Within r2SCAN+U, CaNbWO6 [Pc] is found to have a maximum spin moment within an atomic sphere of 0.39 μB, an average spin splitting within 1 eV below the valence band maximum of 0.071 eV, a splitting between spin-up and spin-down bands averaged over the bottom 1 eV of empty states of 0.044 eV and an altermagnetic stabilisation energy, min E$_{other}$ − min E$_{AM}$ of -3.3 meV per magnetic atom.

Within DFT (r2SCAN), Sc$_4$C$_2$Sb [Cmcm] is found to have a maximum spin moment within an atomic sphere of 0.17 μB.

Within r2SCAN+rVV10, MnLuRbTe$_3$ [Cmcm] is found to have a maximum spin moment within an atomic sphere of 4.23 μB.

Within r2SCAN+rVV10, C4H6BCrF5N2 [C2/c] is found to have a maximum spin moment within an atomic sphere of 2.98 μB, an average spin splitting within 1 eV below the valence band maximum of 0.001 eV, a splitting between spin-up and spin-down bands averaged over the bottom 1 eV of empty states of 0.039 eV and an altermagnetic stabilisation energy, min E$_{other}$ − min E$_{AM}$ of 0.0 meV per magnetic atom.

Within r2SCAN+U, Mn$_2$Ra$_3$O$_8$ [R-3m] is found to have a maximum spin moment within an atomic sphere of 1.53 μB.

VTaBa$_2$O$_6$ [I4/mmm] was studied in r2SCAN+U, where its maximum spin moment within an atomic sphere equals 1.51 μB.

Within DFT (r2SCAN), NiCeNaS$_3$ [Cmcm] is found to have a maximum spin moment within an atomic sphere of 0.99 μB.

Within DFT (r2SCAN), VPaPb$_2$O$_6$ [P2$_1$/c] is found to have a maximum spin moment within an atomic sphere of 1.48 μB, an average spin splitting within 1 eV below the valence band maximum of 0.007 eV, a splitting between spin-up and spin-down bands averaged over the bottom 1 eV of empty states of 0.009 eV and an altermagnetic stabilisation energy, min E$_{other}$ − min E$_{AM}$ of 0.8 meV per magnetic atom.

RuAg$_2$BaF$_8$ [P2/m] was studied in DFT (r2SCAN), where its maximum spin moment within an atomic sphere equals 1.15 μB.

MoMnRh14 [P4/mmm] was studied in DFT (r2SCAN), where its maximum spin moment within an atomic sphere equals 3.78 μB.

Within r2SCAN+U, Mn$_2$Gd$_2$BaO$_7$ [P4$_2$/mnm] is found to have a maximum spin moment within an atomic sphere of 6.83 μB, an average spin splitting within 1 eV below the valence band maximum of 0.034 eV, a splitting between spin-up and spin-down bands averaged over the bottom 1 eV of empty states of 0.052 eV, a maximum spin polarisation of the current of 11 % and an altermagnetic stabilisation energy, min E$_{other}$ − min E$_{AM}$ of 1.5 meV per magnetic atom.

USc$_3$Tl$_4$S$_8$ [R-3m] was studied in DFT (r2SCAN), where its maximum spin moment within an atomic sphere equals 2.31 μB.

Within DFT (r2SCAN), Ga$_2$FeSe$_4$ [P-42m] is found to have a maximum spin moment within an atomic sphere of 3.31 μB.

Within DFT (r2SCAN), NbGd$_3$O$_7$ [Pnma] is found to have a maximum spin moment within an atomic sphere of 6.87 μB, an average spin splitting within 1 eV below the valence band maximum of 0.011 eV, a splitting between spin-up and spin-down bands averaged over the bottom 1 eV of empty states of 0.008 eV and an altermagnetic stabilisation energy, min E$_{other}$ − min E$_{AM}$ of -0.2 meV per magnetic atom.

Within r2SCAN+U, MoLaSr$_2$O$_6$ [P2$_1$/c] is found to have a maximum spin moment within an atomic sphere of 0.53 μB and an altermagnetic stabilisation energy, min E$_{other}$ − min E$_{AM}$ of -5.7 meV per magnetic atom.

Pd$_6$CrV$_2$ [Fmmm] was studied in DFT (r2SCAN), where its maximum spin moment within an atomic sphere equals 3.05 μB.

Zn$_3$Sc$_5$ [P4/mmm] was studied in DFT (r2SCAN), where its maximum spin moment within an atomic sphere equals 0.36 μB.

Within r2SCAN+U, Li$_3$MnHP$_2$O$_8$ [P2$_1$] is found to have a maximum spin moment within an atomic sphere of 4.26 μB, an average spin splitting within 1 eV below the valence band maximum of 0.010 eV, a splitting between spin-up and spin-down bands averaged over the bottom 1 eV of empty states of 0.007 eV and an altermagnetic stabilisation energy, min E$_{other}$ − min E$_{AM}$ of 0.0 meV per magnetic atom.

Fe$_2$TlKCl$_8$ [C2/m] was studied in r2SCAN+U+rVV10, where its maximum spin moment within an atomic sphere equals 3.90 μB.

OsK$_3$Rb$_2$O$_6$ [C2/m] was studied in DFT (r2SCAN), where its maximum spin moment within an atomic sphere equals 0.40 μB.

Within DFT (r2SCAN), IrMnCaP$_2$ [I-4m2] is found to have a maximum spin moment within an atomic sphere of 3.24 μB.

Within DFT (r2SCAN), MgZn2-type Os$_2$Yb is found to have a maximum spin moment within an atomic sphere of 0.37 μB.

Cu$_2$AgYSr$_2$O$_7$ [Ima2] was studied in r2SCAN+U, where its maximum spin moment within an atomic sphere equals 0.56 μB, its average spin splitting within 1 eV below the valence band maximum equals 0.007 eV, its splitting between spin-up and spin-down bands averaged over the bottom 1 eV of empty states equals 0.002 eV and its altermagnetic stabilisation energy, min E$_{other}$ − min E$_{AM}$ equals -1.1 meV per magnetic atom.

In$_8$CoY$_2$ [P4/mmm] was studied in DFT (r2SCAN), where its maximum spin moment within an atomic sphere equals 0.53 μB.

FeZrB$_4$ [Pbam] was studied in DFT (r2SCAN), where its maximum spin moment within an atomic sphere equals 1.44 μB.

V$_3$CSe$_3$ [P2$_1$/m] was studied in DFT (r2SCAN), where its maximum spin moment within an atomic sphere equals 1.22 μB.

Within DFT (r2SCAN), TiZnGd$_2$O$_6$ [P2$_1$/c] is found to have a maximum spin moment within an atomic sphere of 6.85 μB and an altermagnetic stabilisation energy, min E$_{other}$ − min E$_{AM}$ of -0.6 meV per magnetic atom.

Within DFT (r2SCAN), Ti3CoC [Cmcm] is found to have a maximum spin moment within an atomic sphere of 0.87 μB.

Mo$_3$Fe$_2$NaO$_{12}$ [P-1] was studied in r2SCAN+U, where its maximum spin moment within an atomic sphere equals 3.99 μB.

Within DFT (r2SCAN), CuIrFe$_2$ [Cmmm] is found to have a maximum spin moment within an atomic sphere of 3.14 μB and an altermagnetic stabilisation energy, min E$_{other}$ − min E$_{AM}$ of -261 meV per magnetic atom.

Within DFT (r2SCAN), Ru$_4$MnZr$_3$ [P4/mmm] is found to have a maximum spin moment within an atomic sphere of 3.91 μB.

GaCrSc$_2$C [P4/mmm] was studied in DFT (r2SCAN), where its maximum spin moment within an atomic sphere equals 2.43 μB.